First-principles data

Within DFT (r2SCAN), W5Ta6Ge [Immm] is found to have a Ta 5d partial density of states at the Fermi level per eV per Ta atom of 0.41, a W 5d partial density of states at the Fermi level per eV per W atom of 0.48, a Ge 4s partial density of states at the Fermi level per eV per Ge atom of 0.041 and a Ge 4p partial density of states at the Fermi level per eV per Ge atom of 0.27.
Within DFT (r2SCAN), AuPt2Y [I4/mmm] is found to have an Y 4d partial density of states at the Fermi level per eV per Y atom of 0.33, a Pt 5d partial density of states at the Fermi level per eV per Pt atom of 0.22 and an Au 5d partial density of states at the Fermi level per eV per Au atom of 0.043.
antiperovskite Mn3InN [Pm-3m] was studied in DFT (r2SCAN), where its Mn 3d partial density of states at the Fermi level per eV per Mn atom equals 0.63, its In 5s partial density of states at the Fermi level per eV per In atom equals 0.047, its In 5p partial density of states at the Fermi level per eV per In atom equals 0.39 and its N 2p partial density of states at the Fermi level per eV per N atom equals 0.091.
BiCr2GeO8 [Cmmm] was studied in r2SCAN+U, where its Bi 6s partial density of states at the Fermi level per eV per Bi atom equals 0.005, its Bi 6p partial density of states at the Fermi level per eV per Bi atom equals 0.013, its Cr 3d partial density of states at the Fermi level per eV per Cr atom equals 0.62, its Ge 4s partial density of states at the Fermi level per eV per Ge atom equals 0.004, its Ge 4p partial density of states at the Fermi level per eV per Ge atom equals 0.021 and its O 2p partial density of states at the Fermi level per eV per O atom equals 0.18.
SnCu5 [C2/m] was studied in DFT (r2SCAN), where its Cu 3d partial density of states at the Fermi level per eV per Cu atom equals 0.094, its Sn 5s partial density of states at the Fermi level per eV per Sn atom equals 0.068 and its Sn 5p partial density of states at the Fermi level per eV per Sn atom equals 0.49.
Within DFT (r2SCAN), GaScY2O [P4/mmm] is found to have an Y 4d partial density of states at the Fermi level per eV per Y atom of 0.98, a Sc 3d partial density of states at the Fermi level per eV per Sc atom of 1.09, a Ga 4s partial density of states at the Fermi level per eV per Ga atom of 0.006, a Ga 4p partial density of states at the Fermi level per eV per Ga atom of 0.093 and an O 2p partial density of states at the Fermi level per eV per O atom of 0.064.
Within DFT (r2SCAN), Cu4Zr3Si6 [I4/mmm] is found to have a Zr 4d partial density of states at the Fermi level per eV per Zr atom of 0.42, a Cu 3d partial density of states at the Fermi level per eV per Cu atom of 0.061 and a Si 3p partial density of states at the Fermi level per eV per Si atom of 0.15.
ZnCuNiMn [F-43m] was studied in DFT (r2SCAN), where its Mn 3d partial density of states at the Fermi level per eV per Mn atom equals 0.42, its Ni 3d partial density of states at the Fermi level per eV per Ni atom equals 0.62, its Cu 3d partial density of states at the Fermi level per eV per Cu atom equals 0.12 and its Zn 3d partial density of states at the Fermi level per eV per Zn atom equals 0.010.